[ωB97M-V/SMD//B3LYP-D4] SiON wet-etch step in which F⁻ cleaves the Si-O bond of the model cluster Si(OH)3-OSi(NH2)3 in water, 3 further explicit waters, etchant at 1 mol/L, associative path (remark: this method missed its lab check; the change with temperature is unreliable): overall free-energy barrier ΔG‡ (80 °C, largest climb from the reactants or any earlier minimum) = 71.9 kJ mol⁻¹, lg(k/s⁻¹) per bond from Eyring theory at 80 °C and c(etchant) = 1 mol/L = 2.2
[PBE0-D4//rev-vdW-DF2] solid Re(Et)O3, molecular crystal, space group P21/c, 4 formula units per primitive cell (remark: the same calculation in rev-vdW-DF2 missed its lab check on differences between like compounds): vibrationless sublimation energy Δ_subE at 0 K = 77.5 kJ mol⁻¹, sublimation enthalpy ΔH_sub at 298 K = 73.2 kJ mol⁻¹, DFT-D4 dispersion term in the electronic sublimation energy = 65.7 kJ mol⁻¹
[HSE06 on r2SCAN geometries] a-InGaZnO4 (low density, 5.24 g/cc), O atom (bonded to 3 In and 1 Zn; to 2 In and 2 Zn without the defect; 3.03 Å from the defect) at an O vacancy with one H 4.2 Å away (charge -1; as H on metal; the missing O was bonded to 2 In and 1 Zn; the metals nearest to the vacant site are In at 1.6 Å, In at 1.8 Å, Zn at 2.2 Å, Zn at 2.6 Å and In at 3.4 Å) (remark: such values missed their lab check; a learned potential made the glass; metals trap two of the electrons, and in HSE06 such forms are almost never as stable as charge +1): NQCC C_Q for ¹⁷O = 2.34 MHz
[PBEsol ΔSCF on HSE06 geometries] Si(001) with an overlayer of Si4O5N2, Si atom (bonded to 1 H at 1.53 Å, 1 O at 1.64 Å and 2 Si at 2.35 to 2.38 Å; 2.2 Å from the defect's centre; 1.0 Å into the Si from the interface) at a regular Si-Si bond with added F (charge 0; spin moment 1 μB; 0.9 Å into the Si from the interface) in a stack (remark: atoms' shifts narrowly missed their lab check; one small model of the interface; the mean of any spin-split line; a bond of the stack has broken; the frozen core made Si's shifts 12% too large in test molecules): ΔE_B(Si 2p) referenced to the mean E_B inside the Si without the defect = 0.92 eV
[B3LYP-D4/C-PCM] transition state 2 for aqueous-phase rupture of the Si–N bond by H₂O in a Si(NH2)3-N(CH3)SiH3 cluster representing SiCN, 3 further explicit waters, in pure water, associative path; at this point: H transfer: magnitude of the imaginary vibrational frequency = 1009 cm⁻¹
[RPBE ΔSCF on r2SCAN+rVV10 geometries] clean W(110), F atom (bonded to W of the surface) of reacted hexafluorobutadiene (split into 3 × F (on W) and C4F3 (on W)), coverage 0.88 per nm² (remark: not checked against measurements; other products may be lower): ΔE_B(F 1s) + Φ(adsorbate-free surface), relative to gaseous C4F6 F bonded to C at 1.31 Å = -6.12 eV
[DFT-r2SCAN] amorphous Ga-Zn mixed oxide with a molar Ga-to-Zn ratio of 1:5, Zn atom (bonded to 4 O; 3.51 Å from the defect) at interstitial H (charge +1; as a hydroxyl; nearest metals Zn at 2.4 Å, Zn at 2.4 Å, Zn at 2.5 Å, Zn at 2.6 Å and Zn at 2.8 Å) (remark: not checked against measurements; a learned potential made the glass; includes a lasting rearrangement of the glass; without the cell's charged background, about 0.2 eV higher per unit of positive charge; with the core hole its sign may differ): Zn 1s binding energy shift in the initial-state approximation, relative to the Zn mean in the pristine film = 0.42 eV, initial-state chemical shift of the Zn 1s XPS binding energy from the same atom's defect-free value = 0.00 eV
[r2SCAN with semicore states] a-InGaZnO (In:Ga:Zn = 1:2:1), Ga atom (bonded to 5 O at 1.83 to 2.15 Å), defect-free, quenched sample 7 (remark: such values missed their lab check; a learned potential made the glass): C_Q (e²qQ/h) of ⁷¹Ga = -23.7 MHz
[r2SCAN+rVV10 with HSE06 band edges] α-GeSe [Pnma], Er on Ge's site (remark: a further charge may be stable; this method missed its lab check): upper limit of the stable charge-state range = 1 e, lowest stable charge state q = 0.00 e
[r2SCAN ΔSCF on r2SCAN+rVV10 geometries] surface-fluorinated (-111)-oriented monoclinic HfO2 (fluorine areal density 18.3 nm⁻²), F atom (bonded to Mo; F-Mo 1.81 Å) of intact adsorbed MoF6, coverage 0.76 per nm² (remark: not checked against measurements; the surface is metastable, as it has a lower form; a bond of the surface opens; less sure, as electrons probably drifted into a level that the hole pulls down): F 1s core-level shift (CLS) from the line of F bound to Mo in gas-phase MoF6 = 0.44 eV, F 1s core-level shift minus its initial-state part, relative to F bonded to Mo in gas-phase MoF6 = -1.11 eV
[rev-vdW-DF2] step AlI* → Al* + I* on the Al/Ir-terminated IrAl(110) surface with a Cl precoverage of 7.8 nm⁻², 1.02 nm² cell (remark: this method puts whole depositions too far uphill; the layer rearranges into a higher form than its reference, and a lower one may exist; the surface itself rearranges; an adsorbed state may be short-lived): ΔE_rxn (species adsorbed separately) = 3.35 eV
[DD-PBE0 on HSE06 geometries] hexagonal boron nitride, complex of a carbon-on-boron substitution and a carbon-on-boron substitution, at the measured lattice, charge +1, spin 1/2, about C2v symmetry, nucleus: B with 3 N at 1.43 to 1.47 Å, 2.51 Å from the atom with the most spin, mean of 2 alike: isotropic component of the boron-11 hyperfine interaction = -0.75 MHz, ¹¹B anisotropic hyperfine constant b (A∥ = a + 2b) = -0.91 MHz, boron-11 quadrupole coupling constant (QCC) = 3.53 MHz, Voronoi atomic spin population ρ = 0.019 electrons